Simulation summary

Q: What does r2SCAN+rVV10 on r2SCAN geometries give for K interstitial in a-HfAl2O5 (+1 charge state, average over supercells) (remark: not checked against measurements; a learned potential made the glass; the glass settles at the lowest site, which raises the barrier; a lower path may be missing)?
A: The overall barrier to travel 10 Å from the most stable position is 3.57 eV.

Q: What does optB88-vdW//rev-vdW-DF2 give for the reaction COOH* → CO* + OH* on Rh(100) (remark: the same calculation in rev-vdW-DF2 missed its lab check; the saddle is mainly another motion than the bond's breaking)?
A: The energy barrier for the surface reaction from the adsorbed initial state is 0.53 eV.

Task: estimate the HISS result for interstitial hydrogen in amorphous indium germanium oxide (In:Ge = 5:1) (sample-averaged, Fermi level at the conduction band minimum (n-type limit), ½H2 reference) (remark: a learned potential made the glass; not checked against measurements).
Answer: ΔE_f of the most stable configuration among the sites, q = +1 -1.10 eV and ΔE_f(q = -1) at the lowest-energy site, with q = -1 limited to the hydride 0.58 eV

Q: What does r2SCAN + one-dimensional multiphonon theory with HSE06 coupling give for the Sc–F complex (Sc_{Ga}–F_{i}) in wurtzite GaN (P63mc) (spin state with total moment 1 μB for defect charge 0 and 0 μB for defect charge -1) (remark: one charge is never the lowest (negative U); other routes probably dominate; such values missed their lab check badly, and real capture can be far faster)?
A: The direct multiphonon-emission cross section for conduction-band electron capture at 300 K, q = 0 is 4.7e-19 cm².

Q: What does HSE06 hybrid DFT give for the C–Si complex (C_{O}–Si_{Hf}) in monoclinic HfO2 (P21/c) (4-fold Hf-coordinated O site, mean distance 2.20 Å, total magnetic moment 1 μB for q = +1 and 0 μB for q = 0) (remark: it has rearranged away from the named sites; one charge is never the lowest (negative U))?
A: The total mass-weighted distortion ΔQ (+1/0) is 2.79 amu^½ Å and the maximum ionic displacement between the +1 and 0 charge states is 0.15 Å.

Q: What does HSE06 hybrid DFT give for a Pd interstitial defect in Al7ScN8 (Cm) (alloy with ordered site occupancies) (remark: a lower state may be missing; less sure for a partly filled d or f shell; the host's gap may be too narrow; this method missed its lab check)?
A: The (2+/+) charge transition level above the VBM is 1.14 eV and the (2+/+) charge transition level below the CBM is 4.21 eV.

Task: estimate the ωB97M-V//ωB97X-D3(BJ) result for gaseous CoCp(vtms) (name: (cyclopentadienyl)(vinyltrimethylsilane)cobalt).
Answer: Co 3d AO contribution to the excess-electron MO (optimized anion) 91 %, C 2p AO contribution to the excess-electron MO (optimized anion) 6 % and √⟨r²⟩ of the excess-electron orbital at the anion's equilibrium structure 1.0 Å

Task: estimate the r2SCAN meta-GGA result for Bi at the Ta-terminated Cu(111)/B1-TaN(111) coincidence interface (one solute per 0.72 nm² of interface, lattice-matched at 13:9 surface cells with a 13.9° twist, mismatch strain of -2.3% and -2.3% taken up by TaN) (remark: not checked against measurements; an idealized interface, with no sites tried inside the TaN; the partner has distorted; the conductor would break within itself first).
Answer: ΔE_seg (free surface) for a solute moving from a bulk Cu substitutional site onto the TaN fracture surface, negative if bound -4.07 eV

Q: What does DD-PBE0 on HSE06 geometries give for Al on Sn's site next to Al on Sn's site in rutile SnO2 (P42/mnm) (charge -1, spin 1/2, about Cs symmetry, nucleus: O with 1 Al at 1.97 Å and 2 Sn at 2.07 to 2.08 Å, 2.79 Å from the atom with the most spin, mean of 2 alike)?
A: The isotropic ¹⁷O hyperfine constant A_iso is -4.11 MHz, the A_dip(¹⁷O) (A∥ = A_iso + 2A_dip) is -4.16 MHz, the oxygen-17 quadrupole coupling constant (QCC) is 6.23 MHz and the Voronoi spin population of the atom is 0.022 electrons.

Task: estimate the r2SCAN+rVV10 result for an uncharged 180° domain wall in an SnS-type monolayer of Sn2STe (Sn and S above, Sn and Te below) (initial wall position between rows, 10-cell supercell containing two walls) (remark: not checked against measurements; the wall may be at a saddle, and functionals differ widely).
Answer: domain wall energy (negative if stripe domains are favored) 53.80 meV/Å, domain wall thickness from the maximum gradient between adjacent rows 4.4 Å and ratio of the peak polar displacement between domain walls to that of the monodomain layer 0.99

Q: What does r2SCAN ΔSCF give for an O atom (neighbours Ga at 1.82 Å (which has 4 O), Zn at 1.92 Å (4 O), Zn at 1.94 Å (4 O)) in amorphous Ga-Zn oxide (Ga:Zn = 1:2) (defect-free, quenched sample 3) (remark: not checked against measurements; a learned potential made the glass)?
A: The O 1s XPS binding energy shift vs. the mean over O atoms in the defect-free film is -0.66 eV.

Task: estimate the HSE06 hybrid DFT result for the O–Te complex (O_{As}–Te_{As}) in zincblende GaAs (charge +1, spin 1/2, about C1 symmetry, nucleus: Ga with 3 As at 2.46 Å, with the most spin) (remark: this charge is never the stable one).
Answer: Voronoi spin population of the atom 0.383 electrons, PAW-sphere s spin population of the atom 0.106 electrons, p-orbital spin population in the atom's PAW sphere 0.185 electrons and d contribution to the site's PAW-sphere spin magnetisation -0.002 electrons